PBE+D3(BJ) predicts that GaAl2N3 (P63mc) (remark: doubtful: it includes the strain energy of another functional's geometry) has an energy per atom referenced to the P3m1-ordered phase with 33% unlike pairs of -0.064 meV atom⁻¹.
MACE-MPA-0 (machine-learned potential) gives NaBiTeSe (P3m1) (P3m1 configuration, 50% heteroatomic pairs) an energy per atom referenced to the P3m1-ordered phase with 33% unlike pairs of 21.09 meV atom⁻¹.